4H-SiC (P63mc), interstitial B, net spin 0 μB at charge +3 and 1 μB at charge +2, in a metastable form at charge +2
functional: HISS + one-dimensional multiphonon theory with HSE06 coupling
remark: one vibration describes it poorly; from an extrapolated curve; near or past the s-wave limit, so it only shows fast capture; such values missed their lab check badly, and real capture can be far faster
electron capture cross-section σn at 300 K via direct multiphonon emission, defect charge q = +3 before capture: 4.2e-13 cm²

m-hafnium oxide, Ta interstitial, M_tot = 1 μ_B at q = 0, M_tot = 0 μ_B at q = -1
functional: HISS + one-dimensional multiphonon theory with HSE06 coupling
remark: such values missed their lab check badly, and real capture can be far faster
electron capture cross-section σn at 300 K via direct multiphonon emission, defect charge q = 0 before capture: 4.9e-15 cm²

m-zirconia, Co substituting for Zr, M_tot = 4 μ_B at q = -1, M_tot = 3 μ_B at q = -2
functional: HISS + one-dimensional multiphonon theory with HSE06 coupling
remark: the host also self-traps holes; from an extrapolated curve; other routes probably dominate; depends on where the coupling is taken; such values missed their lab check badly, and real capture can be far faster
hole trapping cross-section at 300 K, direct multiphonon mechanism, trap charge -2 before capture: 3.1e-17 cm²

wurtzite GaN (P63mc), interstitial Ir, net spin 0 μB at charge +1 and 1 μB at charge 0
functional: HSE06 + one-dimensional multiphonon theory
remark: a lower electronic state was found; from an extrapolated curve; depends on where the coupling is taken; such values missed their lab check badly, and real capture can be far faster
hole trapping cross-section at 300 K, direct multiphonon mechanism, trap charge 0 before capture: 1.5e-19 cm²
hole trapping cross-section at 150 K, direct multiphonon mechanism, trap charge 0 before capture: 7.1e-20 cm²
hole trapping cross-section at 450 K, direct multiphonon mechanism, trap charge 0 before capture: 3.7e-19 cm²
Cp (300 K, direct multiphonon capture, defect charge q = 0 before capture): 1.5e-12 cm³/s
thermal activation energy of σp near 300 K, hole capture by the defect in charge state 0: 0.05 eV

beta-silicon nitride (P6_3/m), Ir interstitial, M_tot = 0 μ_B at q = -1, M_tot = 1 μ_B at q = -2
functional: DD-r2SCAN + one-dimensional multiphonon theory with HSE06 coupling
remark: one charge is never the lowest (negative U); the carrier changes its orbital on the way; from an extrapolated curve; other routes probably dominate; such values missed their lab check badly, and real capture can be far faster
electron capture cross-section σn at 300 K via direct multiphonon emission, defect charge q = -1 before capture: 8.6e-20 cm²

α-Al2O3 (R-3c), vacancy of Al, net spin 2 μB at charge -1 and 1 μB at charge -2, in a metastable form at charge -1
functional: r2SCAN + one-dimensional multiphonon theory with HSE06 coupling
remark: less sure for a partly filled level; from an extrapolated curve; near or past the s-wave limit, so it only shows fast capture; such values missed their lab check badly, and real capture can be far faster
hole trapping cross-section at 300 K, direct multiphonon mechanism, trap charge -2 before capture: 1.4e-14 cm²

low quartz (silica), B substituting for Si, spin-polarized, total moment 2 μB at charge state +1 and 1 μB at charge state 0, not the lowest-energy structure but a metastable one at charge state 0
functional: HSE06 + one-dimensional multiphonon theory
remark: the same atoms are lower as another defect; the carrier changes its orbital on the way; from an extrapolated curve; such values missed their lab check badly, and real capture can be far faster
hole trapping cross-section at 300 K, direct multiphonon mechanism, trap charge 0 before capture: 1.3e-16 cm²
hole trapping cross-section at 150 K, direct multiphonon mechanism, trap charge 0 before capture: 9.5e-17 cm²
hole trapping cross-section at 450 K, direct multiphonon mechanism, trap charge 0 before capture: 1.7e-16 cm²
Cp (300 K, direct multiphonon capture, defect charge q = 0 before capture): 7.6e-10 cm³/s
thermal activation energy of σp near 300 K, hole capture by the defect in charge state 0: 0.02 eV

InGaZnO4 (P2/m), vacancy of Ga next to a vacancy of O, with its cations ordered, on the O site with 2 Ga + 2 Zn neighbours at a mean 1.99 Å, net spin 2 μB at charge +1 and 1 μB at charge 0
functional: r2SCAN + one-dimensional multiphonon theory with HSE06 coupling
remark: one charge is never the lowest (negative U); other routes probably dominate; depends on where the coupling is taken; such values missed their lab check badly, and real capture can be far faster
electron capture cross-section σn at 300 K via direct multiphonon emission, defect charge q = +1 before capture: 3.5e-22 cm²